Formula & Space group & Case & Method & Remark & Transverse orbital magnetoresistance Δρ/ρ at Bλ = 100 T nm (averaged over three axes) [%] & Transverse orbital magnetoresistance Δρ/ρ at Bλ = 1000 T nm (averaged over three axes) [%] & Longitudinal Lorentz-force magnetoresistance Δρ/ρ$_{0}$ (three-axis mean, B × mean free path = 100 T nm) [%] & Longitudinal Lorentz-force magnetoresistance Δρ/ρ$_{0}$ (three-axis mean, B × mean free path = 1000 T nm) [%] \\
\hline
Pb$_{2}$Bi$_{2}$Te$_{5}$ & P-3m1 & structure optimized with r2SCAN & HSE06 + Boltzmann transport with a constant mean free path & not checked against measurements; without dispersion, so weakly bound layers or chains may lie too far apart; its Fermi surface is small, so slight doping could change this greatly; it has a gap, or nearly one, in some functional, so may be no metal; this method found a gap on its coarse mesh, which may be false & 23 & 560 & 14 & 100 \\